{"compound": "VSi2", "space_group": "P6222", "system": "S trapped at a vacancy of V", "method": "PBEsol on rescaled r2SCAN geometries", "remark": "not checked against measurements", "log₁₀ cv for 50% S trapping at 100 °C (cv in vacancies per host atom)": -52.9, "log₁₀ cv for 50% S trapping at 400 °C (cv in vacancies per host atom)": -29.9, "log₁₀ cv for 50% S trapping at 800 °C (cv in vacancies per host atom)": -19.2}
{"compound": "Ti2N", "space_group": "P42/mnm", "system": "S trapped at a vacancy of N", "method": "r²SCAN", "remark": "not checked against measurements; the lowest interstitial has a host atom off its site, which may take a high barrier to reach; in the undisturbed crystal it would dissolve less, bind to vacancies more strongly and perhaps move faster", "log₁₀ cv for 50% S trapping at 100 °C (cv in vacancies per host atom)": -25.6, "log₁₀ cv for 50% S trapping at 400 °C (cv in vacancies per host atom)": -14.0, "log₁₀ cv for 50% S trapping at 800 °C (cv in vacancies per host atom)": -8.6}
{"compound": "ruthenium(IV) oxide", "space_group": "P4₂/mnm", "system": "S bound to the O vacancy", "method": "PBEsol on rescaled r2SCAN geometries", "remark": "not checked against measurements; run without spin, though r2SCAN would give the crystal moments", "log₁₀ cv for 50% S trapping at 100 °C (cv in vacancies per host atom)": -66.3, "log₁₀ cv for 50% S trapping at 400 °C (cv in vacancies per host atom)": -37.0, "log₁₀ cv for 50% S trapping at 800 °C (cv in vacancies per host atom)": -23.3}